Ac2Hg5 (space group Ibam) was studied in r2SCAN meta-GGA, where its ratio of the second-greatest to the greatest of the three principal plasma energies equals 0.97, its share of sunlight that a flat surface absorbs equals 34 %, its transmittance of daylight through a film 10 nm thick equals 31 %, its plasmonic quality −ε1/ε2 at 633 nm equals 0.62, its reflectance at 633 nm equals 64 % and its contrast of the reflectance between polarisations at 633 nm equals 5 points.
SmNbB4(10-13) (space group P6/mmm) was studied in r2SCAN meta-GGA, where its work function equals 3.04 eV.
Within r²SCAN+U, Sr3FeWO7 (space group I4mm) is found to have a formation energy of -2.69 eV per atom.
Within r2SCAN meta-GGA, Ta3GaN (space group Cmcm) is found to have a density of 14.60 g/cm³, an energy above competing phases of 48 meV/atom, a cohesive energy of 6.98 eV/atom and a states at Fermi level of 0.38 per eV per atom.
Within r2SCAN meta-GGA, Mn3Fe8Si5 (space group Pm-3m) is found to have a volume of 10.6 Å³ per atom.
Within r²SCAN, from the optical spectrum, Li2AuIn (space group F-43m) is found to have a plasma energy of the free electrons of 7.57 eV.
Within r²SCAN+rVV10, Sr3AsP2 (space group P-62m) is found to have a volume of 29.0 Å³ per atom.
Within r2SCAN meta-GGA, La3BiS6 (space group P21/m) is found to have a density of 5.46 g/cm³, an energy above competing phases of 14 meV/atom and a cohesive energy of 5.16 eV/atom.
GaAsO4 (gallium(III) arsenate) (space group C2221) was studied in r²SCANh (remark: without LO-TO splitting), where its highest zone-center phonon equals 981 cm⁻¹.
Within r2SCAN meta-GGA, calcite-type vanadium(III) borate (space group R-3c) is found to have a density of 4.07 g/cm³, an energy above competing phases of -13 meV/atom and a cohesive energy of 6.52 eV/atom.
Within r2SCAN meta-GGA, Hf5ZnSb3(0001) (space group P63/mcm) is found to have a surface energy of 1.55 J/m².
Within r²SCAN+rVV10, In5As3S3 (space group Pmm2) is found to have a lowest frequency by r2SCAN with dispersion forces among the optical phonons at the zone's centre and the waves that double the cell of 9 cm⁻¹.